(010)-oriented TaNbAsP surface (space group Imm2, no. 44), 3.4 Å film
functional: DFT (PBEsol)
remark: doubtful
workfunction: 4.9 eV